Simulation summary

We ran HSE06+D3 on LiAuS (Cmme) and found that its enthalpy of formation is -0.78 eV atom⁻¹.

We ran r2SCAN+U on LiVF3 (No. 36) and found that its enthalpy of formation is -3.05 eV atom⁻¹.